First-principles data

r2SCAN+rVV10 predicts that InGaBiSb (space group R3m) has a magnetization M of 0.00 μB/atom.

DFT (r2SCAN) gives WReCo2 (space group No. 38) a magnetization M of 0.00 μB/atom.

DFT (r2SCAN) gives Ni2Al5 (space group No. 15) a magnetization M of 0.00 μB/atom.

r2SCAN+rVV10 predicts that LaMn2SnBi5 (space group P4/nmm) has a magnetization M of 0.00 μB/atom.